First-principles data

Calculations on tetragonal intermetallic MnCu$_2$(112) surface (I4/mmm) with DFT (r2SCAN) yield a surface energy of 1.8 J/m².
With DFT (r2SCAN), we obtain for rhombohedral Hf$_2$Zr$_2$Mn$_6$InGa (R-3m) a volume of 17 Å³ per atom.
With HSE06+D3, we obtain for monoclinic BiNiO$_2$F (Cm) a theoretical least direct gap of 3.68 eV, a density of 8.30 g/cm³ and an energy above competing phases of 89 meV/atom.
With hybrid DFT (HSE06), we obtain for monoclinic Sr$_2$MnRuO$_6$ (strontium manganese ruthenium oxide) (P2/c) (remark: the magnetic order is undecided) a largest atomic moment of 2.98 μB, a magnetisation of 0.10 T and a lead of parallel spins over the best other order of -65 meV per magnetic atom.
With r²SCAN+rVV10, we obtain for AgBi3 (Pm) a theoretical band gap of 0.0 eV.
With DFT (r2SCAN), we obtain for YCo3Cu2 (P6/mmm) a density of 7.72 g/cm³, an energy above competing phases of 43 meV/atom, a cohesive energy of 4.44 eV/atom and a states at Fermi level of 0.44 per eV per atom.
Calculations on NbVS4 (Pbcm) with r²SCAN+rVV10 yield a largest atomic moment of 1.15 μB, a magnetisation of 0.00 T and a lead of parallel spins over the best other order of -5.7 meV per magnetic atom.
Calculations on tetragonal ZnWS$_4$ (zinc tungsten sulfide) (I-4) with r²SCAN+rVV10 yield a bulk modulus of 22 GPa.
Calculations on hexagonal Si$_3$As$_2$ (P6$_3$/mmc) (start: HSE06) with G₀W₀@HSE06 yield a least direct gap by G0W0 from HSE06 of 2.12 eV and an excess of the least direct gap over the band gap by G0W0 from HSE06 of 0.00 eV.
With DFT (r2SCAN), we obtain for rhombohedral Mn$_4$N$_3$ (manganese nitride) (R-3m) an energy of formation of -0.5 eV per atom.
Calculations on half-Heusler LiZnP with LAK yield a net moment of 0.0 μB per atom.
Calculations on cubic Mg$_4$GeSiO$_8$ (F-43m) with DFT (r2SCAN) yield a shear modulus of 117 GPa and a Young's modulus of 290 GPa.